Calculated properties

amorphous indium-zinc oxide (1:5 In:Zn), O atom (neighbours Zn at 1.94 Å (which has 4 O), Zn at 1.99 Å (4 O), Zn at 2.10 Å (5 O), In at 2.15 Å (6 O); 3.1 Å from the defect) at an O vacancy (charge +2; the missing O was bonded to 4 Zn; nearest metals Zn at 2.2 Å, Zn at 2.2 Å, Zn at 2.3 Å, Zn at 2.6 Å and In at 2.9 Å), spectrum broadened by 1 eV, photon energies calibrated using the experimental ZnO peak by r2SCAN with a full core hole (remark: not checked against measurements; a learned potential made the glass) -> O K-edge absorption cross section at the 1st of 2 peaks 0.98 Mb, maximum cross-section σ_max of O K-edge absorption peak 2 of 2 0.66 Mb
amorphous indium gallium zinc oxide with an atomic ratio of In:Ga:Zn = 2:3:1, O atom (of a hydroxyl; neighbours Ga at 1.97 Å (which has 5 O), Ga at 1.97 Å (5 O); H at 0.974 Å; 0.97 Å from the defect) at interstitial H (charge +1; as a hydroxyl; nearest metals Ga at 2.4 Å, Ga at 2.5 Å, Ga at 2.9 Å, Ga at 2.9 Å and In at 3.4 Å), spectrum broadened by 1 eV, photon energies calibrated using the experimental ZnO peak by r2SCAN with half a core hole (remark: not checked against measurements; a learned potential made the glass) -> O K-edge absorption cross section at the 1st of 2 peaks 1.04 Mb, maximum cross-section σ_max of O K-edge absorption peak 2 of 2 1.04 Mb
amorphous indium-zinc oxide (1:2 In:Zn), O atom (neighbours Zn at 1.90 Å (which has 4 O), Zn at 2.07 Å (4 O), In at 2.24 Å (5 O), In at 2.26 Å (6 O)), sample 4, generated by quenching, no defect introduced, smeared by 1 eV, energy axis anchored to the peak position measured for ZnO by r2SCAN with half a core hole (remark: not checked against measurements; a learned potential made the glass) -> O K-edge absorption cross section at the 1st of 3 peaks 0.95 Mb, maximum cross-section σ_max of O K-edge absorption peak 2 of 3 1.05 Mb, maximum cross-section of the 3rd of 3 peaks in the O K-edge absorption spectrum 0.45 Mb
amorphous indium-zinc oxide (5:1 In:Zn), O atom (neighbours In at 2.10 Å (which has 6 O), In at 2.15 Å (5 O), In at 2.29 Å (5 O), In at 2.42 Å (6 O)), sample 5, generated by quenching, no defect introduced, smeared by 1 eV, energy axis anchored to the peak position measured for ZnO by r2SCAN with a full core hole (remark: not checked against measurements; a learned potential made the glass) -> O K-edge absorption cross section at the 1st of 3 peaks 1.15 Mb, maximum cross-section σ_max of O K-edge absorption peak 2 of 3 0.63 Mb, maximum cross-section of the 3rd of 3 peaks in the O K-edge absorption spectrum 0.44 Mb
amorphous indium-gallium oxide (3:1 In:Ga), O atom (of a hydroxyl; neighbours Ga at 2.05 Å (which has 5 O), In at 2.20 Å (6 O), In at 2.47 Å (5 O); H at 1.000 Å; 1.0 Å from the defect) at interstitial H (charge +1; as a hydroxyl; nearest metals Ga at 2.4 Å, In at 2.6 Å, In at 2.7 Å, In at 2.9 Å and In at 3.1 Å), spectrum broadened by 1 eV, photon energies calibrated using the experimental ZnO peak by LAK with a full core hole on r2SCAN geometries (remark: not checked against measurements; a learned potential made the glass) -> O K-edge absorption cross section at the 1st of 3 peaks 0.89 Mb, maximum cross-section σ_max of O K-edge absorption peak 2 of 3 1.38 Mb, maximum cross-section of the 3rd of 3 peaks in the O K-edge absorption spectrum 0.40 Mb
amorphous indium gallium zinc oxide with an atomic ratio of In:Ga:Zn = 1:1:4, O atom (neighbours Zn at 1.96 Å (which has 4 O), Zn at 2.04 Å (4 O), Zn at 2.05 Å (4 O), In at 2.14 Å (5 O); 2.43 Å from the defect) at an O vacancy (charge +2; the missing O was bonded to 1 In and 3 Zn; nearest metals Zn at 1.8 Å, Zn at 2.0 Å, Zn at 2.2 Å, In at 2.4 Å and Ga at 3.5 Å), spectrum broadened by 1 eV, photon energies calibrated using the experimental ZnO peak by r2SCAN with half a core hole (remark: not checked against measurements; a learned potential made the glass) -> O K-edge absorption cross section at the 1st of 3 peaks 1.51 Mb, maximum cross-section σ_max of O K-edge absorption peak 2 of 3 0.70 Mb, maximum cross-section of the 3rd of 3 peaks in the O K-edge absorption spectrum 0.51 Mb
amorphous gallium-zinc oxide (2:1 Ga:Zn), O atom (neighbours Ga at 1.85 Å (which has 4 O), Ga at 1.92 Å (4 O), Zn at 1.95 Å (3 O); 1.98 Å from the defect) at an O vacancy (charge +2; the missing O was bonded to 2 Ga and 1 Zn; nearest metals Ga at 2.3 Å, Zn at 2.3 Å, Ga at 2.4 Å, Ga at 3.1 Å and Ga at 3.4 Å), spectrum broadened by 1 eV, photon energies calibrated using the experimental ZnO peak by LAK with a full core hole on r2SCAN geometries (remark: not checked against measurements; a learned potential made the glass) -> O K-edge absorption cross section at the 1st of 4 peaks 1.28 Mb, maximum cross-section σ_max of O K-edge absorption peak 2 of 4 0.92 Mb, maximum cross-section of the 3rd of 4 peaks in the O K-edge absorption spectrum 0.56 Mb, σ_peak (O K-edge, peak 4 of 4) 0.42 Mb
amorphous indium gallium zinc oxide with an atomic ratio of In:Ga:Zn = 1:1:2, O atom (neighbours Ga at 1.92 Å (which has 4 O), Zn at 1.97 Å (4 O), Zn at 1.99 Å (4 O), Zn at 2.05 Å (4 O); 2.48 Å from the defect) at an O vacancy (charge +2; the missing O was bonded to 1 In and 3 Zn; nearest metals Zn at 2.0 Å, Zn at 2.0 Å, Zn at 2.3 Å, In at 2.4 Å and In at 3.3 Å), spectrum broadened by 1 eV, photon energies calibrated using the experimental ZnO peak by LAK with a full core hole on r2SCAN geometries (remark: not checked against measurements; a learned potential made the glass; includes a lasting rearrangement of the glass) -> O K-edge absorption cross section at the 1st of 3 peaks 1.02 Mb, maximum cross-section σ_max of O K-edge absorption peak 2 of 3 1.01 Mb, maximum cross-section of the 3rd of 3 peaks in the O K-edge absorption spectrum 0.39 Mb
amorphous In-Ga oxide (In:Ga = 1:2), O atom (neighbours Ga at 1.85 Å (which has 5 O), Ga at 1.98 Å (5 O), In at 2.23 Å (6 O)), defect-free, quenched sample 7, 1 eV broadening, energy scale calibrated to ZnO's measured peak by LAK with a full core hole on r2SCAN geometries (remark: not checked against measurements; a learned potential made the glass) -> O K-edge absorption cross section at the 1st of 5 peaks 0.89 Mb, maximum cross-section σ_max of O K-edge absorption peak 2 of 5 0.87 Mb, maximum cross-section of the 3rd of 5 peaks in the O K-edge absorption spectrum 0.61 Mb, σ_peak (O K-edge, peak 4 of 5) 0.60 Mb, σ_peak (O K-edge, peak 5 of 5) 0.40 Mb
amorphous indium-zinc oxide (1:3 In:Zn), O atom (neighbours Zn at 1.98 Å (which has 4 O), Zn at 2.02 Å (4 O), In at 2.17 Å (5 O), In at 2.37 Å (6 O)), sample 6, generated by quenching, no defect introduced, smeared by 1 eV, energy axis anchored to the peak position measured for ZnO by LAK with a full core hole on r2SCAN geometries (remark: not checked against measurements; a learned potential made the glass) -> O K-edge absorption cross section at the 1st of 3 peaks 0.91 Mb, maximum cross-section σ_max of O K-edge absorption peak 2 of 3 0.85 Mb, maximum cross-section of the 3rd of 3 peaks in the O K-edge absorption spectrum 0.41 Mb
amorphous gallium-zinc oxide (1:5 Ga:Zn), O atom (neighbours Zn at 1.92 Å (which has 4 O), Zn at 1.97 Å (4 O), Zn at 1.98 Å (5 O), Zn at 2.25 Å (5 O)), lower-energy rearrangement of defect-free quenched sample 7, with a broadening of 1 eV, photon energies calibrated to the peak measured for ZnO by r2SCAN with half a core hole (remark: not checked against measurements; a learned potential made the glass) -> O K-edge absorption cross section at the 1st of 3 peaks 1.35 Mb, maximum cross-section σ_max of O K-edge absorption peak 2 of 3 0.76 Mb, maximum cross-section of the 3rd of 3 peaks in the O K-edge absorption spectrum 0.63 Mb
amorphous In-Ga-Zn oxide (In:Ga:Zn = 2:1:1), O atom (neighbours In at 2.00 Å (which has 5 O), In at 2.05 Å (5 O), In at 2.11 Å (6 O)), defect-free, quenched sample 5, 1 eV broadening, energy scale calibrated to ZnO's measured peak by r2SCAN with half a core hole (remark: not checked against measurements; a learned potential made the glass) -> O K-edge absorption cross section at the 1st of 2 peaks 0.99 Mb, maximum cross-section σ_max of O K-edge absorption peak 2 of 2 0.98 Mb